{"formula": "yttrium manganese aluminum sulfide Y3MnAlS7", "sg": "P6_3", "xc": "r2SCAN meta-GGA", "total magnetic moment per atom [μB per atom]": 0.0}